Ga2AlAs3 (I-4m2) by GFN1-xTB (tight binding) => energy measured from that of the P-4m2 ordering with an unlike-pair fraction of 44% -0.608 meV atom⁻¹
Ga<sub>4</sub>Al<sub>2</sub>P<sub>3</sub>Sb<sub>3</sub> (No. 25) by HSE06 (remark: doubtful: it includes the strain energy of another functional's geometry) => energy measured from that of the P-4m2 ordering with an unlike-pair fraction of 44% -0.208 meV atom⁻¹